Relaxed structures from a DFT study of Mg at the coincidence interface of Ir(111) with Ti-terminated TiN(111)

They can include metastable forms and reference structures, such as a clean host or a free molecule. Learned potentials proposed many of the starting structures, and made any amorphous part.

A slab (Ir95MgN39Ti52, net moment 8.3 μB), relaxed in r2SCAN with the first 42 atoms held:
187
Lattice="10.8748 0 0 -5.4374 9.4178 0 0 0 33.45" pbc="T T F"
N 9.21 0.513 12.511
N 1.273 1.18 12.511
N 4.221 1.892 12.548
N 7.12 2.71 12.548
N -0.82 3.412 12.482
N 2.065 4.091 12.491
N 4.962 4.812 12.548
N -2.931 5.579 12.491
N -0.003 6.277 12.458
N 2.887 7.002 12.482
N 5.82 7.72 12.511
N -2.076 8.417 12.482
N 0.857 9.162 12.491
Ti 2.953 0.66 13.664
Ti 5.983 1.402 13.664
Ti 8.821 2.228 13.664
Ti 0.802 2.857 13.676
Ti 3.657 3.531 13.664
Ti 6.663 4.481 13.664
Ti -1.256 5.127 13.667
Ti 1.619 5.767 13.667
Ti 4.529 6.525 13.664
Ti -3.367 7.29 13.676
Ti -0.372 7.937 13.667
Ti 2.556 8.684 13.676
Ti 5.435 9.417 13.651
Ir -0.034 1.551 15.805
Ir -1.351 3.859 15.848
Ir -0.003 6.277 15.814
Ir 2.764 6.319 15.848
Ir 4.106 8.614 15.805
Ir -4.081 8.667 15.805
Ir -1.423 8.653 15.848
Ir 8.103 1.493 15.865
Ir 2.675 1.649 15.865
Ir 1.406 3.979 15.853
Ir -2.698 6.206 15.853
Ir 5.525 6.271 15.865
Ir 1.283 8.647 15.853
Ir 5.364 1.596 15.988
Ir 6.804 3.847 15.988
Ir 4.135 3.97 15.988
Ti 2.924 0.725 6.503
Ti 5.852 1.449 6.508
Ti 8.779 2.172 6.503
Ti 0.834 2.896 6.502
Ti 3.762 3.621 6.508
Ti 6.687 4.345 6.508
Ti -1.259 5.067 6.503
Ti 1.672 5.795 6.503
Ti 4.598 6.518 6.503
Ti -3.351 7.243 6.502
Ti -0.423 7.97 6.503
Ti 2.506 8.693 6.502
Ti 5.434 9.417 6.5
N 4.599 0.241 7.615
N 7.526 0.969 7.614
N -0.42 1.69 7.61
N 2.51 2.411 7.614
N 5.434 3.138 7.619
N 8.36 3.863 7.615
N 0.416 4.585 7.61
N 3.343 5.31 7.615
N 6.267 6.034 7.614
N -1.678 6.76 7.61
N 1.252 7.486 7.61
N 4.178 8.21 7.61
N -3.768 8.931 7.61
Ti 9.199 0.485 8.817
Ti 1.254 1.204 8.817
Ti 4.184 1.93 8.829
Ti 7.106 2.66 8.829
Ti -0.842 3.381 8.82
Ti 2.087 4.099 8.818
Ti 5.013 4.825 8.829
Ti -2.935 5.557 8.818
Ti -0.003 6.277 8.812
Ti 2.925 6.998 8.82
Ti 5.849 7.725 8.817
Ti -2.091 8.453 8.82
Ti 0.839 9.177 8.818
N 2.929 0.716 10.066
N 5.856 1.452 10.075
N 8.783 2.179 10.066
N 0.84 2.892 10.06
N 3.763 3.615 10.075
N 6.683 4.346 10.075
N -1.259 5.07 10.054
N 1.67 5.793 10.054
N 4.589 6.518 10.066
N -3.356 7.239 10.06
N -0.421 7.968 10.054
N 2.506 8.7 10.06
N 5.434 9.416 10.063
Ti 4.613 0.233 11.319
Ti 7.543 0.978 11.312
Ti -0.409 1.695 11.296
Ti 2.509 2.391 11.312
Ti 8.36 3.878 11.319
Ti 0.423 4.586 11.309
Ti 3.33 5.301 11.318
Ti 6.251 6.044 11.312
Ti -1.68 6.753 11.309
Ti 1.249 7.492 11.309
Ti 4.168 8.217 11.297
Ti -3.768 8.919 11.297
Ti 5.434 3.137 11.352
Ir 1.343 0.805 18.111
Ir 9.503 0.764 18.112
Ir 0.006 3.153 18.118
Ir -1.342 5.48 18.134
Ir 1.358 5.517 18.135
Ir 6.836 5.473 18.148
Ir -2.714 7.832 18.115
Ir -0.024 7.834 18.135
Ir 2.699 7.847 18.115
Ir 5.458 7.848 18.12
Ir 4.027 0.777 18.159
Ir 6.763 0.756 18.156
Ir 5.435 3.148 18.197
Ir 8.179 3.104 18.155
Ir 2.711 3.185 18.15
Ir 4.093 5.532 18.152
Ir 8.145 0.003 20.333
Ir -1.349 2.341 20.345
Ir 1.359 2.354 20.343
Ir 0.008 4.705 20.344
Ir -1.371 7.054 20.344
Ir 1.355 7.072 20.344
Ir 4.082 7.08 20.349
Ir 6.791 7.061 20.346
Ir -2.731 9.416 20.335
Ir 5.435 9.413 20.338
Ir 6.795 2.343 20.363
Ir 4.069 2.356 20.362
Ir -2.709 4.693 20.353
Ir 2.724 4.727 20.354
Ir 5.443 4.706 20.356
Ir -0.022 9.415 20.352
Ir -0.001 1.548 22.584
Ir 2.712 1.565 22.577
Ir 5.435 1.565 22.576
Ir 8.16 1.566 22.577
Ir -1.359 3.92 22.57
Ir 1.357 3.921 22.569
Ir 4.074 3.925 22.576
Ir 6.798 3.924 22.577
Ir -2.736 6.285 22.578
Ir -0.002 6.278 22.564
Ir 2.732 6.289 22.578
Ir 5.435 6.273 22.574
Ir -4.074 8.635 22.572
Ir -1.365 8.629 22.57
Ir 1.359 8.631 22.569
Ir 4.069 8.639 22.572
Ir 1.369 0.794 24.796
Ir 4.079 0.783 24.776
Ir 6.792 0.785 24.774
Ir 9.506 0.795 24.796
Ir 0 3.136 24.783
Ir 2.714 3.14 24.777
Ir 5.435 3.133 24.776
Ir 8.158 3.137 24.779
Ir -1.361 5.491 24.781
Ir 1.358 5.495 24.78
Ir 4.069 5.478 24.792
Ir 6.801 5.477 24.793
Ir -2.705 7.847 24.792
Ir -0.003 7.843 24.775
Mg 5.435 7.847 24.789
Ir 2.7 7.851 24.792
Ir 4.075 2.352 26.949
Ir 6.796 2.353 26.949
Ir 5.434 4.721 26.948
Ir 4.081 7.065 26.945
Ir 6.789 7.063 26.947
Ir -2.733 9.407 26.949
Ir -0.002 9.415 26.948
Ir 2.729 9.41 26.949
Ir 5.436 9.409 26.948
Ir 1.364 2.355 26.956
Ir 9.511 2.354 26.957
Ir 0 4.707 26.954
Ir 2.718 4.703 26.955
Ir 8.155 4.701 26.954
Ir -1.357 7.062 26.952
Ir 1.353 7.065 26.954

A slab (Ir96MgN39Ti52, net moment 6.8 μB), relaxed in r2SCAN with the first 42 atoms held:
188
Lattice="10.8748 0 0 -5.4374 9.4178 0 0 0 33.45" pbc="T T F"
N 9.21 0.513 12.511
N 1.273 1.18 12.511
N 4.221 1.892 12.548
N 7.12 2.71 12.548
N -0.82 3.412 12.482
N 2.065 4.091 12.491
N 4.962 4.812 12.548
N -2.931 5.579 12.491
N -0.003 6.277 12.458
N 2.887 7.002 12.482
N 5.82 7.72 12.511
N -2.076 8.417 12.482
N 0.857 9.162 12.491
Ti 2.953 0.66 13.664
Ti 5.983 1.402 13.664
Ti 8.821 2.228 13.664
Ti 0.802 2.857 13.676
Ti 3.657 3.531 13.664
Ti 6.663 4.481 13.664
Ti -1.256 5.127 13.667
Ti 1.619 5.767 13.667
Ti 4.529 6.525 13.664
Ti -3.367 7.29 13.676
Ti -0.372 7.937 13.667
Ti 2.556 8.684 13.676
Ti 5.435 9.417 13.651
Ir -0.034 1.551 15.805
Ir -1.351 3.859 15.848
Ir -0.003 6.277 15.814
Ir 2.764 6.319 15.848
Ir 4.106 8.614 15.805
Ir -4.081 8.667 15.805
Ir -1.423 8.653 15.848
Ir 8.103 1.493 15.865
Ir 2.675 1.649 15.865
Ir 1.406 3.979 15.853
Ir -2.698 6.206 15.853
Ir 5.525 6.271 15.865
Ir 1.283 8.647 15.853
Ir 5.364 1.596 15.988
Ir 6.804 3.847 15.988
Ir 4.135 3.97 15.988
Mg -0.007 6.278 4.25
Ti 2.926 0.72 6.494
Ti 5.851 1.442 6.501
Ti 8.782 2.175 6.494
Ti 0.827 2.921 6.489
Ti 3.757 3.624 6.501
Ti 6.694 4.347 6.5
Ti -1.26 5.062 6.542
Ti 1.677 5.795 6.542
Ti 4.594 6.519 6.493
Ti -3.326 7.236 6.488
Ti -0.427 7.973 6.542
Ti 2.488 8.675 6.489
Ti 5.434 9.416 6.485
N 4.596 0.249 7.619
N 7.53 0.967 7.603
N -0.416 1.69 7.597
N 2.506 2.408 7.603
N 5.435 3.138 7.61
N 8.355 3.856 7.619
N 0.417 4.584 7.627
N 3.353 5.308 7.619
N 6.267 6.038 7.603
N -1.679 6.759 7.627
N 1.253 7.487 7.627
N 4.176 8.213 7.597
N -3.769 8.928 7.597
Ti 9.2 0.484 8.806
Ti 1.253 1.203 8.807
Ti 4.184 1.928 8.824
Ti 7.108 2.66 8.824
Ti -0.843 3.374 8.825
Ti 2.09 4.095 8.823
Ti 5.012 4.826 8.824
Ti -2.939 5.556 8.823
Ti -0.003 6.277 8.838
Ti 2.931 7.001 8.824
Ti 5.85 7.726 8.806
Ti -2.096 8.456 8.824
Ti 0.84 9.181 8.823
N 2.927 0.719 10.064
N 5.856 1.454 10.074
N 8.782 2.175 10.064
N 0.841 2.89 10.058
N 3.766 3.614 10.074
N 6.681 4.344 10.074
N -1.262 5.066 10.06
N 1.674 5.793 10.06
N 4.594 6.518 10.064
N -3.358 7.239 10.058
N -0.422 7.972 10.06
N 2.508 8.701 10.058
N 5.434 9.416 10.056
Ti 4.613 0.233 11.318
Ti 7.544 0.977 11.309
Ti -0.408 1.694 11.294
Ti 2.508 2.391 11.309
Ti 5.434 3.138 11.348
Ti 8.36 3.878 11.318
Ti 0.422 4.584 11.312
Ti 3.33 5.301 11.318
Ti 6.25 6.045 11.309
Ti -1.681 6.754 11.312
Ti 1.25 7.492 11.312
Ti 4.168 8.218 11.294
Ti -3.769 8.919 11.294
Ir 1.344 0.803 18.115
Ir 9.502 0.763 18.115
Ir 0.006 3.152 18.119
Ir -1.342 5.479 18.135
Ir 1.357 5.517 18.135
Ir -2.714 7.833 18.119
Ir -0.025 7.837 18.136
Ir 2.699 7.848 18.119
Ir 5.457 7.848 18.115
Ir 4.033 0.782 18.155
Ir 6.756 0.759 18.151
Ir 5.434 3.138 18.193
Ir 8.176 3.102 18.156
Ir 2.713 3.184 18.151
Ir 4.094 5.53 18.155
Ir 6.833 5.472 18.151
Ir 8.152 0 20.343
Ir -1.349 2.341 20.345
Ir 1.36 2.354 20.343
Ir 0.008 4.705 20.345
Ir -1.369 7.055 20.344
Ir 1.355 7.072 20.345
Ir 4.08 7.079 20.345
Ir 6.795 7.06 20.343
Ir -2.737 9.412 20.345
Ir 5.435 9.416 20.334
Ir 6.797 2.344 20.364
Ir 4.067 2.356 20.364
Ir -2.708 4.693 20.354
Ir 2.724 4.726 20.354
Ir 5.443 4.714 20.364
Ir -0.021 9.413 20.354
Ir -0.001 1.566 22.577
Ir 2.713 1.565 22.578
Ir 5.435 1.566 22.578
Ir 8.159 1.566 22.578
Ir -1.359 3.921 22.57
Ir 1.357 3.922 22.57
Ir 4.074 3.925 22.578
Ir 6.797 3.923 22.578
Ir -2.721 6.278 22.57
Ir -0.002 6.277 22.564
Ir 2.717 6.28 22.571
Ir 5.435 6.282 22.578
Ir -4.083 8.632 22.577
Ir -1.365 8.63 22.571
Ir 1.358 8.632 22.57
Ir 4.078 8.634 22.577
Ir 1.357 0.782 24.786
Ir 4.075 0.782 24.783
Ir 6.795 0.783 24.783
Ir 9.515 0.783 24.787
Ir 0.001 3.138 24.782
Ir 2.717 3.139 24.782
Ir 5.436 3.138 24.784
Ir 8.157 3.137 24.783
Ir -1.359 5.491 24.779
Ir 1.358 5.494 24.779
Ir 4.076 5.495 24.783
Ir 6.796 5.493 24.782
Ir -2.721 7.845 24.782
Ir -0.004 7.846 24.779
Ir 2.716 7.848 24.783
Ir 5.435 7.848 24.787
Ir 8.154 0.001 26.956
Ir -1.359 2.353 26.955
Ir 1.361 2.353 26.956
Ir 4.077 2.352 26.954
Ir 6.796 2.353 26.954
Ir 0.001 4.707 26.952
Ir 2.719 4.708 26.953
Ir 5.436 4.707 26.954
Ir 8.156 4.706 26.953
Ir -1.361 7.06 26.952
Ir 1.358 7.063 26.952
Ir 4.076 7.063 26.956
Ir 6.795 7.06 26.956
Ir -2.72 9.415 26.956
Ir -0.002 9.416 26.953
Ir 5.436 9.417 26.958

A slab (Ir96MgN39Ti52, net moment 6.8 μB), relaxed in r2SCAN with the first 42 atoms held:
188
Lattice="10.8748 0 0 -5.4374 9.4178 0 0 0 33.45" pbc="T T F"
N 9.21 0.513 12.511
N 1.273 1.18 12.511
N 4.221 1.892 12.548
N 7.12 2.71 12.548
N -0.82 3.412 12.482
N 2.065 4.091 12.491
N 4.962 4.812 12.548
N -2.931 5.579 12.491
N -0.003 6.277 12.458
N 2.887 7.002 12.482
N 5.82 7.72 12.511
N -2.076 8.417 12.482
N 0.857 9.162 12.491
Ti 2.953 0.66 13.664
Ti 5.983 1.402 13.664
Ti 8.821 2.228 13.664
Ti 0.802 2.857 13.676
Ti 3.657 3.531 13.664
Ti 6.663 4.481 13.664
Ti -1.256 5.127 13.667
Ti 1.619 5.767 13.667
Ti 4.529 6.525 13.664
Ti -3.367 7.29 13.676
Ti -0.372 7.937 13.667
Ti 2.556 8.684 13.676
Ti 5.435 9.417 13.651
Ir -0.034 1.551 15.805
Ir -1.351 3.859 15.848
Ir -0.003 6.277 15.814
Ir 2.764 6.319 15.848
Ir 4.106 8.614 15.805
Ir -4.081 8.667 15.805
Ir -1.423 8.653 15.848
Ir 8.103 1.493 15.865
Ir 2.675 1.649 15.865
Ir 1.406 3.979 15.853
Ir -2.698 6.206 15.853
Ir 5.525 6.271 15.865
Ir 1.283 8.647 15.853
Ir 5.364 1.596 15.988
Ir 6.804 3.847 15.988
Ir 4.135 3.97 15.988
Mg 5.447 3.136 4.25
Ti 2.936 0.736 6.49
Ti 8.763 2.175 6.49
Ti 0.84 2.902 6.491
Ti -1.269 5.071 6.494
Ti 1.673 5.784 6.494
Ti 4.604 6.503 6.49
Ti -3.349 7.234 6.492
Ti -0.415 7.975 6.494
Ti 2.498 8.695 6.492
Ti 5.434 9.416 6.487
Ti 5.853 1.451 6.553
Ti 3.765 3.618 6.552
Ti 6.685 4.344 6.554
N 4.594 0.236 7.616
N 7.534 0.966 7.616
N -0.423 1.692 7.594
N 2.504 2.406 7.616
N 8.367 3.861 7.615
N 0.411 4.586 7.603
N 3.342 5.316 7.615
N 6.266 6.042 7.617
N -1.674 6.764 7.603
N 1.255 7.48 7.603
N 4.177 8.205 7.594
N -3.763 8.933 7.595
N 5.435 3.137 7.652
Ti 9.199 0.485 8.809
Ti 1.255 1.204 8.809
Ti 4.183 1.926 8.846
Ti 7.11 2.659 8.846
Ti -0.844 3.379 8.812
Ti 2.08 4.1 8.821
Ti 5.011 4.828 8.846
Ti -2.93 5.562 8.821
Ti -0.003 6.277 8.805
Ti 2.928 6.997 8.812
Ti 5.85 7.724 8.809
Ti -2.091 8.455 8.812
Ti 0.842 9.169 8.821
N 2.925 0.712 10.066
N 5.857 1.45 10.082
N 8.79 2.177 10.066
N 0.839 2.89 10.057
N 3.761 3.615 10.082
N 6.684 4.348 10.082
N -1.256 5.069 10.052
N 1.67 5.795 10.052
N 4.588 6.524 10.066
N -3.357 7.241 10.057
N -0.422 7.966 10.052
N 2.509 8.699 10.057
N 5.434 9.416 10.059
Ti 4.614 0.232 11.318
Ti 7.543 0.977 11.311
Ti -0.409 1.695 11.292
Ti 2.509 2.392 11.311
Ti 8.361 3.879 11.318
Ti 0.422 4.585 11.307
Ti 3.329 5.301 11.318
Ti 6.251 6.044 11.311
Ti -1.68 6.754 11.307
Ti 1.25 7.491 11.307
Ti 4.168 8.217 11.293
Ti -3.768 8.919 11.292
Ti 5.434 3.137 11.359
Ir 1.342 0.803 18.115
Ir 9.5 0.763 18.116
Ir 0.004 3.152 18.119
Ir -1.345 5.479 18.135
Ir 1.355 5.517 18.135
Ir -2.716 7.833 18.119
Ir -0.027 7.837 18.136
Ir 2.697 7.848 18.119
Ir 5.455 7.848 18.115
Ir 4.031 0.782 18.155
Ir 6.754 0.759 18.152
Ir 5.432 3.138 18.194
Ir 8.174 3.102 18.156
Ir 2.711 3.183 18.151
Ir 4.092 5.53 18.156
Ir 6.831 5.472 18.151
Ir 8.148 0 20.343
Ir -1.352 2.341 20.345
Ir 1.356 2.354 20.343
Ir 0.005 4.704 20.345
Ir -1.372 7.054 20.344
Ir 1.351 7.072 20.345
Ir 4.076 7.078 20.346
Ir 6.791 7.059 20.343
Ir -2.74 9.411 20.345
Ir 5.432 9.416 20.334
Ir 6.793 2.344 20.364
Ir 4.064 2.356 20.364
Ir 2.72 4.725 20.354
Ir 5.439 4.713 20.364
Ir 8.163 4.692 20.354
Ir -0.025 9.413 20.354
Ir -0.006 1.565 22.577
Ir 2.708 1.565 22.578
Ir 5.43 1.565 22.578
Ir 8.154 1.565 22.578
Ir -1.363 3.92 22.571
Ir 1.352 3.921 22.57
Ir 4.07 3.923 22.578
Ir 6.793 3.922 22.578
Ir -2.726 6.277 22.571
Ir -0.007 6.276 22.565
Ir 2.712 6.28 22.571
Ir 5.43 6.281 22.578
Ir -4.087 8.631 22.577
Ir -1.369 8.63 22.571
Ir 1.353 8.631 22.57
Ir 4.073 8.633 22.577
Ir 1.352 0.781 24.787
Ir 4.07 0.781 24.783
Ir 6.79 0.781 24.783
Ir 9.51 0.782 24.787
Ir -0.005 3.137 24.783
Ir 2.711 3.137 24.782
Ir 5.431 3.137 24.784
Ir 8.152 3.136 24.783
Ir -1.364 5.49 24.78
Ir 1.352 5.493 24.78
Ir 4.071 5.494 24.784
Ir 6.791 5.491 24.783
Ir -2.726 7.843 24.782
Ir -0.009 7.844 24.779
Ir 2.71 7.847 24.783
Ir 5.43 7.846 24.787
Ir 8.149 -0.001 26.956
Ir 1.355 2.351 26.956
Ir 4.072 2.351 26.955
Ir 6.79 2.352 26.954
Ir 9.51 2.352 26.956
Ir -0.005 4.706 26.953
Ir 2.713 4.707 26.953
Ir 5.431 4.706 26.954
Ir 8.15 4.705 26.953
Ir -1.367 7.059 26.952
Ir 1.352 7.062 26.952
Ir 4.071 7.062 26.956
Ir 6.789 7.059 26.956
Ir -2.725 9.413 26.956
Ir -0.008 9.415 26.953
Ir 5.431 9.415 26.958

A slab (Ir96MgN39Ti52, net moment 6.8 μB), relaxed in r2SCAN with the first 42 atoms held:
188
Lattice="10.8748 0 0 -5.4374 9.4178 0 0 0 33.45" pbc="T T F"
N 9.21 0.513 12.511
N 1.273 1.18 12.511
N 4.221 1.892 12.548
N 7.12 2.71 12.548
N -0.82 3.412 12.482
N 2.065 4.091 12.491
N 4.962 4.812 12.548
N -2.931 5.579 12.491
N -0.003 6.277 12.458
N 2.887 7.002 12.482
N 5.82 7.72 12.511
N -2.076 8.417 12.482
N 0.857 9.162 12.491
Ti 2.953 0.66 13.664
Ti 5.983 1.402 13.664
Ti 8.821 2.228 13.664
Ti 0.802 2.857 13.676
Ti 3.657 3.531 13.664
Ti 6.663 4.481 13.664
Ti -1.256 5.127 13.667
Ti 1.619 5.767 13.667
Ti 4.529 6.525 13.664
Ti -3.367 7.29 13.676
Ti -0.372 7.937 13.667
Ti 2.556 8.684 13.676
Ti 5.435 9.417 13.651
Ir -0.034 1.551 15.805
Ir -1.351 3.859 15.848
Ir -0.003 6.277 15.814
Ir 2.764 6.319 15.848
Ir 4.106 8.614 15.805
Ir -4.081 8.667 15.805
Ir -1.423 8.653 15.848
Ir 8.103 1.493 15.865
Ir 2.675 1.649 15.865
Ir 1.406 3.979 15.853
Ir -2.698 6.206 15.853
Ir 5.525 6.271 15.865
Ir 1.283 8.647 15.853
Ir 5.364 1.596 15.988
Ir 6.804 3.847 15.988
Ir 4.135 3.97 15.988
Mg -3.763 8.937 4.244
Ti 2.921 0.724 6.548
Ti 5.841 1.453 6.5
Ti 8.78 2.159 6.494
Ti 0.838 2.88 6.49
Ti 3.764 3.611 6.499
Ti 6.696 4.35 6.5
Ti -1.267 5.069 6.493
Ti 1.672 5.795 6.49
Ti 4.609 6.53 6.491
Ti -3.35 7.246 6.547
Ti -0.44 7.972 6.49
Ti 2.514 8.699 6.492
Ti 5.436 9.414 6.545
N 4.605 0.239 7.616
N 7.52 0.969 7.607
N -0.421 1.696 7.61
N 2.508 2.419 7.617
N 5.438 3.142 7.612
N 8.363 3.857 7.607
N 0.416 4.58 7.595
N 3.348 5.311 7.6
N 6.263 6.028 7.615
N -1.671 6.756 7.613
N 1.249 7.489 7.596
N 4.172 8.205 7.613
N -3.768 8.931 7.643
Ti 9.192 0.487 8.821
Ti 1.253 1.208 8.835
Ti 4.19 1.935 8.833
Ti 7.106 2.659 8.822
Ti -0.84 3.38 8.812
Ti 2.087 4.097 8.811
Ti 5.013 4.827 8.821
Ti -2.933 5.549 8.822
Ti -0.004 6.277 8.804
Ti 2.926 6.998 8.811
Ti 5.846 7.721 8.835
Ti -2.087 8.451 8.837
Ti 0.837 9.175 8.81
N 2.931 0.717 10.073
N 5.859 1.451 10.073
N 8.783 2.182 10.064
N 0.839 2.898 10.059
N 3.762 3.618 10.073
N 6.681 4.344 10.073
N -1.256 5.069 10.052
N 1.67 5.793 10.05
N 4.585 6.513 10.066
N -3.355 7.237 10.066
N -0.415 7.966 10.054
N 2.505 8.698 10.057
N 5.432 9.417 10.07
Ti 4.614 0.233 11.318
Ti 7.542 0.977 11.309
Ti -0.409 1.695 11.296
Ti 2.51 2.392 11.311
Ti 5.435 3.139 11.349
Ti 8.361 3.877 11.316
Ti 0.423 4.586 11.306
Ti 3.329 5.301 11.314
Ti 6.251 6.043 11.312
Ti -1.68 6.752 11.309
Ti 1.25 7.491 11.305
Ti 4.167 8.217 11.296
Ti -3.768 8.919 11.304
Ir 1.344 0.803 18.115
Ir 9.502 0.763 18.116
Ir 0.006 3.152 18.118
Ir -1.343 5.479 18.135
Ir 1.357 5.517 18.135
Ir -2.714 7.833 18.119
Ir -0.025 7.837 18.136
Ir 2.699 7.848 18.119
Ir 5.457 7.848 18.115
Ir 4.033 0.783 18.155
Ir 6.756 0.759 18.152
Ir 5.434 3.138 18.193
Ir 8.176 3.103 18.156
Ir 2.713 3.184 18.151
Ir 4.094 5.53 18.155
Ir 6.833 5.472 18.151
Ir 8.152 0 20.343
Ir -1.349 2.341 20.345
Ir 1.36 2.354 20.343
Ir 0.008 4.705 20.344
Ir -1.369 7.055 20.344
Ir 1.355 7.072 20.344
Ir 4.08 7.079 20.345
Ir 6.795 7.06 20.343
Ir -2.737 9.412 20.345
Ir 5.435 9.416 20.334
Ir 6.797 2.344 20.364
Ir 4.067 2.356 20.364
Ir -2.708 4.693 20.354
Ir 2.723 4.726 20.354
Ir 5.442 4.714 20.364
Ir -0.021 9.413 20.354
Ir -0.001 1.566 22.577
Ir 2.713 1.566 22.578
Ir 5.435 1.566 22.578
Ir 8.159 1.566 22.578
Ir -1.359 3.921 22.571
Ir 1.357 3.922 22.57
Ir 4.074 3.925 22.578
Ir 6.797 3.923 22.578
Ir -2.721 6.278 22.57
Ir -0.002 6.277 22.564
Ir 2.717 6.28 22.571
Ir 5.435 6.282 22.578
Ir -4.083 8.632 22.577
Ir -1.365 8.631 22.571
Ir 1.358 8.632 22.57
Ir 4.078 8.634 22.577
Ir 1.357 0.782 24.786
Ir 4.075 0.782 24.783
Ir 6.795 0.783 24.783
Ir 9.515 0.783 24.787
Ir 0 3.138 24.782
Ir 2.717 3.139 24.782
Ir 5.436 3.138 24.784
Ir 8.157 3.137 24.783
Ir -1.359 5.491 24.779
Ir 1.357 5.495 24.779
Ir 4.076 5.495 24.783
Ir 6.796 5.493 24.782
Ir -2.721 7.845 24.782
Ir -0.004 7.846 24.779
Ir 2.715 7.848 24.783
Ir 5.435 7.848 24.787
Ir 8.154 0.001 26.956
Ir -1.359 2.353 26.956
Ir 1.361 2.353 26.956
Ir 4.077 2.352 26.954
Ir 6.796 2.353 26.954
Ir 0.001 4.707 26.952
Ir 2.719 4.708 26.953
Ir 5.436 4.707 26.954
Ir 8.156 4.706 26.953
Ir -1.361 7.06 26.952
Ir 1.358 7.063 26.952
Ir 4.076 7.063 26.956
Ir 6.794 7.06 26.956
Ir -2.72 9.415 26.956
Ir -0.002 9.416 26.953
Ir 5.436 9.417 26.958
